First-principles data

Task: estimate the DFT (PBEsol) result for Co6 Pd1 Rh3 (Amm2).
Answer: E_f 0.08 eV per atom

Task: estimate the DFT-LDA result for S6 V2 W1 (R-3) (remark: doubtful: it includes the strain energy of another functional's geometry).
Answer: E_f -0.92 eV per atom

Task: estimate the PET-OMat-S (machine-learned potential) result for Ca3 S4 Te2 Zn3 (P3m1).
Answer: E_f -1.02 eV per atom

Q: What does HSE06 hybrid DFT give for Cl6 Cr1 Mg1 (R-3)?
A: The E_f is -1.23 eV per atom.

Task: estimate the HSE06 hybrid DFT result for Al3B2As5 (R3m) (remark: doubtful: it includes the strain energy of another functional's geometry).
Answer: E_f -0.19 eV per atom

When O1 Zn1 (hexagonal, P63mc) is measured, the formation enthalpy is -348 kJ/mol, or -1.8 eV/atom (293 K).
Task: estimate the DFT (PBEsol) result for O1 Zn1 (I4/m).
Answer: E_f -1.36 eV per atom

Q: What does r2SCAN meta-GGA give for Au3 Mg4 Nb2 Pd3 (I4/mmm)?
A: The E_f is -0.48 eV per atom.

Q: What does WC give for In1 Nb1 Ti2 (P4/mmm)?
A: The E_f is -0.19 eV per atom.

Q: What does r²SCAN+D4 give for In5P3Sb2 (I-4m2)?
A: The E_f is -0.26 eV per atom.

Task: estimate the SevenNet-0 (machine-learned potential) result for C1 N5 Ta5 Ti1 (P3m1).
Answer: E_f -0.98 eV per atom

Q: What does TM give for Al2 Ir3 Mn3 Ta3 Tl1 (Imm2) (remark: doubtful: it includes the strain energy of another functional's geometry)?
A: The E_f is -0.36 eV per atom.

Q: What does vdW-DF-cx give for MnPtBr6 (R-3)?
A: The E_f is -0.86 eV per atom.

Q: What does optB88-vdW give for Pb3 Se1 Sn2 Te4 (R-3m)?
A: The E_f is -0.42 eV per atom.

Q: What does r2SCAN meta-GGA give for Rb2TlPO4 (I-42m)?
A: The E_f is -2.03 eV per atom.

Q: What does DFT-LDA give for Al1 Ca2 O6 Ta1 (Fm-3m)?
A: The E_f is -3.57 eV per atom.

Q: What does r2SCAN meta-GGA give for Ag1 Mo4 Ta1 W2 (P4/mmm)?
A: The E_f is 0.23 eV per atom.

Q: What does SevenNet-l3i5 (machine-learned potential) give for ordered AlTa0.5Nb0.5O4 (Immm)?
A: The E_f is -2.77 eV per atom.

Task: estimate the BEEF-vdW result for Ba1 Li2 O2 (P-3m1).
Answer: E_f -2.12 eV per atom

Task: estimate the DFT-LDA result for ordered InSe0.5S0.5 (Cm) (remark: doubtful: it includes the strain energy of another functional's geometry).
Answer: E_f -0.57 eV per atom

Task: estimate the r2SCAN meta-GGA result for Sn1 V1 (P213).
Answer: E_f 0.12 eV per atom

Task: estimate the PET-OMat-S (machine-learned potential) result for Cu4 In1 Mg1 (F-43m).
Answer: E_f -0.12 eV per atom

Q: What does DFT-LDA give for Mo5 Ta3 (P-4m2) (remark: doubtful: it includes the strain energy of another functional's geometry)?
A: The E_f is -0.10 eV per atom.

Task: estimate the r2SCAN meta-GGA result for Au1 Ta2 (P4/nmm).
Answer: E_f -0.13 eV per atom

Task: estimate the SevenNet-l3i5 (machine-learned potential) result for Bi1 Ge1 Nd1 (Cmcm).
Answer: E_f -0.65 eV per atom